Calculated properties

Compound, Space group, System, Functional, Remark, Result
Cu₈Sb, I4/mmm, "V_Cu⁰ center (next to 11 Cu and 1 Sb), supercell size: 27 atoms", r²SCAN, -, density of states within about 0.4 eV of the Fermi level 0.304 states/eV per atom
Ga₆AlP₃As₄, Cm, "Cd_Ga center (site 3 of 6), substitution level 1/18", HSE, doubtful, computed widest gap near the Fermi level 1.445 eV